First-principles data

The band of the Hf-O stretch of O bonded to Hf and Si (mixed with the O-Si stretch of SiH3 bonded to O; one mode per cell) at the reacting site after the step Hf-O-H* + SiH3(NiPr2) → Hf-O-SiH3* + HNiPr2 (earlier: HfCl4 binds at O-H and loses Cl as HCl, then H2O replaces the grafted group's Cl with OH, releasing HCl (three times)) on Q³ α-cristobalite SiO$_{2}$(101) surface (4.9 SiOH nm⁻²) (1.6 nm² per periodic cell) was studied in r2SCAN+rVV10 (remark: the product may have lower forms), where its mean length of the stretching bonds equals 1.927 Å and its Cartesian force constant between the bond's two atoms (along the bond) equals 21.5 eV/Å².

Within PBEsol, the band of the Si-Cl stretch of Cl bonded to Si (mixed with the motion of the slab's own bonds; one mode per cell) at the reacting site after the step SiHCl3(g) → SiHCl2* + Cl* (at two bonded surface atoms (bare Si and bare Si)) on H-terminated Si(110) (apart from the reaction site) (1.3 nm² per periodic cell) (remark: the product may have lower forms) is found to have a mean length of the stretching bonds of 2.090 Å.